Simulation summary

| Formula | System | Functional | Remark | Result |
|---|---|---|---|---|
| the reaction SiF3CH3* → CH3* + SiF3* on Mo/Si-terminated tetragonal MoSi2(110) | - | RPBE//rev-vdW-DF2 | DFT didn't follow the whole path; the reactant is unbound in this method, so this means little | activation barrier relative to the adsorbed reactant 1.27 eV |
| loss of one N atom from adsorbed HCN to the Al/Ru-terminated RuAl(110) surface, leaving CH* and N* | - | optB88-vdW//rev-vdW-DF2 | the same calculation in rev-vdW-DF2 missed its lab check | activation barrier relative to the adsorbed reactant 1.39 eV; E$_{TS}$ − E(gas-phase reactant) -0.76 eV |
| the reaction CH3CH2I* → CH2CH2I* + H* on Pt(111) | - | r2SCAN+rVV10//rev-vdW-DF2 | the same calculation in rev-vdW-DF2 missed its lab check; further bonds break past the saddle | activation barrier relative to the adsorbed reactant 0.25 eV; E$_{TS}$ − E(gas-phase reactant) -1.23 eV |
| MoOCl$_{3}$* dissociation to MoOCl$_{2}$* + Cl* on O/Mo(110) with 10.7 O atoms/nm² | A = 1.12 nm² | RPBE//rev-vdW-DF2 | the layer rearranges into a higher form than its reference, and a lower one may exist; an adsorbed state may be short-lived; it may split as it lands; a ligand has nearly left the adsorbed molecule; the layer has a lower arrangement that the search missed | activation barrier relative to the adsorbed reactant 0.19 eV |
| the reaction CH3CNCH2* → CH3C* + CH2N* on Al/Cu-terminated θ-CuAl2(101) | - | rev-vdW-DF2 | this method missed its lab check | activation barrier relative to the adsorbed reactant 1.37 eV |
| the reaction SiFN(CH3)2* → N(CH3)2* + SiF* on Co/Si-terminated CoSi2(110) | - | r2SCAN+rVV10//rev-vdW-DF2 | the same calculation in rev-vdW-DF2 missed its lab check; the surface itself rearranges | activation barrier relative to the adsorbed reactant 0.53 eV |
| reaction Ru(EtCp)2* → Ru(cyclo[C(CH2CH3)CCHCHCH])(EtCp)* + H* on Ru(10-15) precovered with 5.9 CO per nm² | A = 1.69 nm² | RPBE//rev-vdW-DF2 | an adsorbate's ring lies on the surface, and has nearly left its metal; the barrier may be too low, as DFT didn't follow the whole path; the reactant is unbound in this method, so this means little | activation barrier relative to the adsorbed reactant 0.19 eV |
| CH$_{3}$CH* → CH$_{2}$CH* + H* step on a η2-CuAl(001) slab with Al/Cu termination, Miller indices referred to axes b < c < a | - | optB88-vdW//rev-vdW-DF2 | the same calculation in rev-vdW-DF2 missed its lab check | activation barrier relative to the adsorbed reactant 1.15 eV |
| elementary step CH$_{3}$CHCHC* + * → CH$_{3}$CCHC* + H* on Rh(100) | - | optB88-vdW//rev-vdW-DF2 | the same calculation in rev-vdW-DF2 missed its lab check | activation barrier relative to the adsorbed reactant 0.79 eV |
| reaction Al(N(CH3)2)3* → Al(N(CH3)2)2* + N(CH3)2* on Al/Ni-terminated NiAl(110) precovered with 12.2 Al per nm² | A = 1.64 nm² | r2SCAN+rVV10//rev-vdW-DF2 | the same calculation in rev-vdW-DF2 missed its lab check on clean surfaces' barriers | activation barrier relative to the adsorbed reactant 0.69 eV; E$_{TS}$ − E(gas-phase reactant) -2.01 eV; coverage-induced shift of the transition-state energy from its clean-surface value, both relative to the gas phase 0.00 eV |
| elementary step CH$_{3}$CHCH$_{2}$* + * → CH$_{3}$CHCH* + H* on Ir(100) | - | RPBE//rev-vdW-DF2 | - | activation barrier relative to the adsorbed reactant 0.38 eV; E$_{TS}$ − E(gas-phase reactant) -0.31 eV |
| cleavage of SiH$_{4}$* into SiH$_{3}$* and H* on the (100) face of Co/Si-terminated CoSi predosed with 1.3 iPr-amd per square nanometre | 1.56 nm² cell, iPr-amd: N,N'-diisopropylacetamidinate | r2SCAN+rVV10//rev-vdW-DF2 | the same calculation in rev-vdW-DF2 missed its lab check on clean surfaces' barriers; it may split as it lands; the saddle has no imaginary mode on a rigid slab; the saddle is mainly another motion than the bond's breaking; the slab's lower magnetic state isn't used | activation barrier relative to the adsorbed reactant 0.06 eV |
| reaction Al(MeCp)I2* → Al(MeCp)I* + I* on Al-terminated D023-ZrAl3(110) | - | r2SCAN+rVV10//rev-vdW-DF2 | the same calculation in rev-vdW-DF2 missed its lab check | activation barrier relative to the adsorbed reactant 0.15 eV; E$_{TS}$ − E(gas-phase reactant) -2.30 eV |
| splitting of adsorbed CH$_{3}$OH into adsorbed CH$_{3}$O and one hydrogen adatom on the silicon-terminated (210) face of HfSi (axis lengths b < c < a) | - | optB88-vdW//rev-vdW-DF2 | the same calculation in rev-vdW-DF2 missed its lab check | activation barrier relative to the adsorbed reactant 0.55 eV; E$_{TS}$ − E(gas-phase reactant) -0.65 eV |
| decomposition of adsorbed WOCl$_{4}$ to adsorbed WCl$_{4}$ and adsorbed O on silicon-terminated tetragonal WSi$_{2}$(112) with 14.5 extra silicon atoms preadsorbed per square nanometer | A = 1.24 nm² | optB88-vdW//rev-vdW-DF2 | the same calculation in rev-vdW-DF2 missed its lab check on clean surfaces' barriers; the surface itself rearranges; the layer rearranges into a lower form than its reference; the barrier may be too high, as the path starts above the reactants' lowest state; the saddle has no imaginary mode on a rigid slab; the search may have missed a lower arrangement of the layer; further bonds break past the saddle | activation barrier relative to the adsorbed reactant 0.59 eV |
| F transfer to the surface (NbF$_{5}$* → NbF$_{4}$* + F*) on the Si-terminated NbSi$_{2}$(10$\bar{1}$2) slab with a preadsorbed H layer of 9.8 atoms nm⁻² | A = 1.53 nm² | optB88-vdW//rev-vdW-DF2 | the same calculation in rev-vdW-DF2 missed its lab check on clean surfaces' barriers; it may split as it lands; the layer rearranges into a higher form than its reference, and a lower one may exist | activation barrier relative to the adsorbed reactant 0.47 eV |
| SiH$_{2}$I$_{2}$(ads) → SiHI$_{2}$(ads) + H(ads) on TiSi$_{2}$(111) (C54 phase, Si termination, Si precoverage 8.8 nm⁻²) | A = 1.36 nm² | r2SCAN+rVV10//rev-vdW-DF2 | the same calculation in rev-vdW-DF2 missed its lab check on clean surfaces' barriers | activation barrier relative to the adsorbed reactant 0.89 eV; reverse barrier height, E$_{b}$,rev, from products at infinite separation on the surface 1.68 eV; E$_{TS}$ − E(gas-phase reactant) 0.35 eV |
| bond scission of adsorbed CH$_{3}$CCH$_{2}$N(CH$_{3}$)CH$_{3}$ that gives N(CH$_{3}$)$_{2}$* and CH$_{3}$CCH$_{2}$* on the Al-terminated (10$\bar{1}$1) surface of Ni$_{2}$Al$_{3}$ | - | r2SCAN+rVV10//rev-vdW-DF2 | the same calculation in rev-vdW-DF2 missed its lab check | activation barrier relative to the adsorbed reactant 0.81 eV |
| reaction Ni(CH2CHCH2)2* → Ni(CH2CHCH2)* + CH2CHCH2* on Ni-terminated δ-Ni2Si(100) (axes b < a < c) precovered with 2.9 N(CH3)2 per nm² | A = 1.05 nm² | optB88-vdW//rev-vdW-DF2 | the same calculation in rev-vdW-DF2 missed its lab check on clean surfaces' barriers; the layer rearranges into a higher form than its reference, and a lower one may exist; an adsorbed state may be short-lived; DFT didn't follow the whole path | activation barrier relative to the adsorbed reactant 0.34 eV |
| decomposition of adsorbed SiH$_{3}$CH$_{3}$ to adsorbed CH$_{3}$ and SiH$_{3}$ over Ni/Si-terminated NiSi(111) with 2.6 preadsorbed silicon atoms per square nanometer | A = 1.16 nm² | RPBE//rev-vdW-DF2 | the reactant is unbound in this method, so this means little | activation barrier relative to the adsorbed reactant 1.85 eV |
| loss of one H atom from adsorbed CH$_{3}$CC to the Hf/N-terminated HfN(100) surface, leaving CH$_{2}$CC* and H* | - | r2SCAN+rVV10//rev-vdW-DF2 | the same calculation in rev-vdW-DF2 missed its lab check | activation barrier relative to the adsorbed reactant 1.01 eV |
| the reaction SiCl3F* → SiCl3* + F* on Si/Ti-terminated Ti5Si3(0001) | - | optB88-vdW//rev-vdW-DF2 | the same calculation in rev-vdW-DF2 missed its lab check; the program warned about an electronic state; the barrier may be too low, as DFT didn't follow the whole path | activation barrier relative to the adsorbed reactant 0.35 eV; E$_{TS}$ − E(gas-phase reactant) -2.02 eV |